DFT results

r²SCAN ΔSCF on r²SCAN+rVV10 geometries gives a Ta atom (bonded to 5 Cl, and to Ge of the surface) of intact adsorbed TaCl5 on adsorbate-free Ge(100) with buckled Ge-Ge dimers in a p(2×2) arrangement (coverage = 0.78/nm2) (remark: not checked against measurements; less sure for a transition metal in a compound) an initial-state part of the Ta 4f7/2 shift (relative to Ta bonded to 5 Cl in gaseous TaCl5) of -0.60 eV.